monoclinic HfO2 [P21/c], Mg on Hf's site next to W on Hf's site, charge -2, spin 1, about C1 symmetry, nucleus: Hf with 7 O at 2.06 to 2.25 Å, 3.41 Å from the atom with the most spin by PBEsol on HSE06 geometries (remark: hardly checked against measurements for such a metal; the isotropic part lacks core polarization) -> isotropic component of the ¹⁷⁷Hf hyperfine tensor 10.2 MHz, ¹⁷⁷Hf anisotropic hyperfine parameter b (A∥ = a + 2b) -0.28 MHz
Si-Si bond cleavage in SiH2(SiH3)-SiH3 (a cluster model of silicon) by OH⁻ in aqueous solution, extra explicit waters: 6, etchant: 1 M, mechanism: associative by PBE0-D3(BJ)/SMD//B3LYP-D4 (remark: this method missed its lab check) -> activation free energy at 25 °C (largest rise from the reactants or any earlier minimum) 59.4 kJ mol⁻¹, log10(k_Eyring/s⁻¹) per bond at 25 °C with 1 mol/L etchant 2.4
one Pd adatom at the triangular-microfaceted B step of the Ru(0001) surface by transition-state theory on RPBE with PBEsol's prefactor (remark: the same calculation in r2SCAN+rVV10 missed its lab check on barriers) -> step-down hop rate per path at 25 °C 16000 s⁻¹, step-down hop rate per path at 100 °C 640000 s⁻¹, step-down hop rate per path at 250 °C 4.2e+07 s⁻¹, step-down hop rate per path at 400 °C 4.3e+08 s⁻¹
Ti_Mo in freestanding 1L MoS2 (2H phase, biaxial strain ε = −2%) by r2SCAN+rVV10 -> ground-state charge for electron chemical potential at midgap -1 e
Si–Si bond-breaking reaction between water and Si(OH)3-Si(GeH3)3 (a cluster representing SiGe) under aqueous conditions, 3 additional explicit water molecules, pure water, direct pathway without an adduct by ωB97M-V/SMD//B3LYP-D4 (remark: this method missed its lab check) -> in vacuo electronic energy contribution to the free energy of activation at 25 °C 61.7 kJ mol⁻¹, solvation part of ΔG_act (continuum model, T = 25 °C) -26.6 kJ mol⁻¹, ZPE part of the Gibbs barrier (25 °C) -0.2 kJ mol⁻¹, thermal correction to ΔH‡ at 25 °C (ZPE not included) -2.6 kJ mol⁻¹, activation entropy term −TΔS‡ at 25 °C 51.2 kJ mol⁻¹
Hg-doped InP (F-43m, 6.1×10²⁰ cm⁻³, 3.12% of In sites substituted), regular array of uncharged dopant atoms, r2SCAN+rVV10-optimized cell of the undoped host, spin-orbit effects omitted by LAK on r2SCAN geometries (remark: the same calculation in HSE06 missed its lab check) -> calculated band gap change of the undoped host at the same hole concentration in a jellium background 0.009 eV, optical bandgap increase of the undoped host with as many holes in a homogeneous neutralizing background 0.324 eV, m*h,opt of the undoped host at matched carrier density with jellium compensation 0.554 m0, unscreened plasma energy of the undoped host at the same hole concentration with a jellium background 1.24 eV
polar orthorhombic (Pca21) Hf0.75Zr0.25O2 with Al on 6.25% of the cation sites and compensating vacancies on 1.56% of the O sites, stress-free, one quasi-random Hf23Zr7Al2O63 cell, uniform polarization reversal with the polar and spacer layers swapping roles by r2SCAN+rVV10 -> transition-state volume per cation 33.06 Å3, calculated band gap Eg (at the transition state) 4.27 eV
wurtzite ZnO [P63mc], Te on O's site, net spin 0 μB at charge +2 and 1 μB at charge +1 by DD-r2SCAN (remark: a lower electronic state was found; such values missed their lab check) -> vertical emission energy for radiative capture of an electron by the defect in charge state +2 0.26 eV, vertical optical ionization energy, hole to the valence band, initial charge state +2 3.09 eV